r²SCAN+rVV10 predicts that the reaction HfCp(NMe2)3 → C11H22HfN3* + H* (by C-H scission; HfCp(NMe2)3 = (cyclopentadienyl)tris(dimethylamido)hafnium) at a full inhibitor layer of 3-hexyne (bound by hexyne → C6H9* + ½ H2; 3.4 per nm²) on bare W(110) (1.48 nm² cell) has a q_Bader of the reacting W atom at the transition state of 0.13 e, a q_Bader of the reacting C atom at the transition state of 0.41 e and a q_Bader of the reacting H atom at the transition state of -0.33 e.